With r²SCAN, we obtain for CsAuGa2 in Cmcm a reflectance at 450 nm of 40 %, a reflectance at 550 nm of 42 %, a reflectance at 633 nm of 48 % and a reflectance at 650 nm of 49 %.

With r²SCAN, we obtain for PtInGa3 in P2_1/m a number of electrons in occupied 5d states per Pt atom of 8.9, a normalized first moment of the occupied Pt 5d projected density of states about E_F of -4.25 eV, a number of electrons in occupied 5s states per In atom of 1.2, a normalized first moment of the occupied In 5s projected density of states about E_F of -4.95 eV, a number of electrons in occupied 5p states per In atom of 1.7 and a normalized first moment of the occupied In 5p projected density of states about E_F of -3.97 eV.

Calculations on Ca2AlNbO6 in P2_1/c with r²SCAN yield an average QTAIM atomic volume of Ca of 11.2 Å3, an average QTAIM atomic volume of Al of 3.2 Å3, an average QTAIM atomic volume of Nb of 8.6 Å3 and an average QTAIM atomic volume of O of 12.7 Å3.

With r²SCAN+rVV10, we obtain for Cs2AgCdCl5 in Cmc21 a m_e*[100] of 0.42 m₀, a conduction-band effective mass along b of 0.50 m₀ and an effective electron mass in the c direction of 0.54 m₀.

Calculations on AgAsOSe in P2_1 with r²SCAN shifted to the HSE06 gap yield a computed absorption onset energy minus bandgap of 0.08 eV, a direct-transition absorption onset at α = 10 × 10⁴ cm⁻¹ of 2.78 eV, an α_direct at λ = 589 nm of 0.00 per μm and a photovoltaic efficiency limit of a 0.5 μm film from direct optical transitions of 18.3 %.

With HSE06, we obtain for CaPdGe in P-6m2 a computed E_gap of 0.00 eV.

Calculations on CaNi4AsP2 in P4/mmm with r²SCAN yield a spectral extent of optical hyperbolicity of 0.00 eV and an average interband dielectric loss factor ε″ over the 800–2500 nm band of 24.

Calculations on Sn5O(PO4)6 in R-3 with r²SCAN shifted to the HSE06 gap yield a direct-transition absorption onset at α = 1 × 10⁴ cm⁻¹ of 5.16 eV, a computed absorption onset energy minus bandgap of 0.45 eV, a direct-transition absorption onset at α = 10 × 10⁴ cm⁻¹ of 5.54 eV, an α_direct at λ = 589 nm of 0.00 per μm and a photovoltaic efficiency limit of a 0.5 μm film from direct optical transitions of 0.0 %.

With r²SCAN, we obtain for Sc2Cu3Al in P6_3/mmc a Cu–Al nearest-neighbor distance of 2.52 Å, a distance between nearest copper atoms of 2.52 Å and a Sc–Cu nearest-neighbor distance of 2.86 Å.

Calculations on K4NaPa3Se8 in R-3m with r²SCAN+rVV10 yield a cell volume per atom of 29.5 Å³/atom.

Calculations on Ir2FeGa in P4/mmm with r²SCAN yield a C_abs/V of a small sphere in water (400–700 nm) of 9.5 μm²/μm³ and a C_abs/V of a small sphere in water (700–1350 nm) of 5.3 μm²/μm³.

With r²SCAN+rVV10, we obtain for Cu2MoSe4 in P-42m an E_form of -0.39 eV per atom.

With r²SCAN+rVV10, we obtain for CsNbOBr4 in C2 an average partial charge on cesium by Bader partitioning of 0.84 e, an average partial charge on niobium by Bader partitioning of 2.42 e, an average partial charge on oxygen by Bader partitioning of -1.03 e and an average partial charge on bromine by Bader partitioning of -0.56 e.

Calculations on TiZnIn2 in P4/mmm with r²SCAN yield a cell volume per atom of 18.5 Å³/atom.

With r²SCAN, we obtain for Ca2GaGe in P2_1/m a reflectance at 450 nm of 43 %, a reflectance at 550 nm of 45 %, a reflectance at 633 nm of 43 % and a reflectance at 650 nm of 43 %.

With r²SCAN, we obtain for Li8PbSn2 in R-3m an interband ε_2 at 0.5 eV of 35, an interband ε_2 at 0.75 eV of 15, an interband ε_2 at 1 eV of 21, an interband ε_2 at 1.25 eV of 10, an interband ε_2 at 1.5 eV of 9.3 and an interband ε_2 at 2 eV of 11.

Calculations on Am(NO3)(SO4)·3H2O in P2_1/m with r²SCAN+rVV10 yield an unsigned quadrupole coupling constant (QCC) of S of 0.978 MHz and a S NQR frequency ν_NQR (highest line) of 0.521 MHz.

Calculations on Er4RhIn in F-43m with r²SCAN (remark: 4f levels left out) yield a computed E_gap of 0.00 eV.

Calculations on Y6Sb2TeSe3 in C2/m with r²SCAN+rVV10 yield a bulk modulus of 75 GPa.

With r²SCAN+rVV10, we obtain for C8H20Cl4O6Tc in Fdd2 a saturation magnetic polarisation J_s of 0.088 T.

Calculations on Ag2CrF6 in P-1 with r²SCAN+U yield an unscreened plasma frequency of 0.22 eV, an rms Fermi velocity ⟨v_F²⟩^(1/2) of 0.76 ×10⁵ m/s, a λ × ρ_0 of 870 ×10⁻¹⁶ Ω m², a min. plasma freq. of 0.12 eV, a largest principal value of ω_p of 0.31 eV and a ρλ product along the best axis of 466 ×10⁻¹⁶ Ω m².

Calculations on Ti6MoZn5 in Cmmm with r²SCAN yield an unscreened plasma frequency of 2.49 eV, an rms Fermi velocity ⟨v_F²⟩^(1/2) of 2.12 ×10⁵ m/s, a λ × ρ_0 of 17.7 ×10⁻¹⁶ Ω m², a min. plasma freq. of 1.84 eV, a largest principal value of ω_p of 2.95 eV and a ρλ product along the best axis of 12.9 ×10⁻¹⁶ Ω m².

With r²SCAN, we obtain for ScFe12 in I4/mmm a site-resolved magnetic moment (Sc) of -0.61 Bohr magnetons.

With r²SCAN+rVV10, we obtain for Tl3Pu2ZrS6 in C2/m a ρλ product along the least favorable axis of 616 ×10⁻¹⁶ Ω m² and a transport spin polarization P_t of 100 %.

With r²SCAN+U, we obtain for CsTi3Si2O(PO4)6 in C2/c an average electron effective mass of 17.00 m₀.

Calculations on Na4AgBr5 in Immm with r²SCAN+rVV10 yield an energy separation ΔE to the next valence band of 0.24 eV.

With r²SCAN, we obtain for TaFeB3 in Cmcm a net magnetization of 0.00 Bohr magnetons per atom.

Calculations on SrMnO3 in C2/m with r²SCAN+U yield a splitting between the top valence band and the next same-spin band of 0.02 eV.

With r²SCAN, we obtain for CuCoMn4S8 in F-43m a shear modulus of elasticity of 34.0 GPa, a Young's modulus E of 89.5 GPa, a Poisson's ratio ν of 0.31, a mass density of 4.10 g/cm3, a bulk modulus under hydrostatic loading of 80.4 GPa and a universal elastic anisotropy index of 0.79.

With r²SCAN, we obtain for YNiIn4 in Cmcm an interband ε_2 at 0.5 eV of 67, an interband ε_2 at 0.75 eV of 50, an interband ε_2 at 1 eV of 38, an interband ε_2 at 1.25 eV of 37, an interband ε_2 at 1.5 eV of 34 and an interband ε_2 at 2 eV of 27.

With r²SCAN+U, we obtain for Cs3UCl7 in Cm a computed E_gap of 1.76 eV.

With r²SCAN, we obtain for W3Ni2Ir2 in Cmmm a cell volume per atom of 13.7 Å³/atom.